Computed values

According to vdW-DF2, SiMe3Cl adsorbed on bare Nb(110) (coverage 0.81 per nm², intact) (remark: at best metastable, as a reacted form is lower in r2SCAN+rVV10) has a shortest interfacial Cl-Nb bond, adsorbate Cl to substrate Nb of 2.94 angstrom.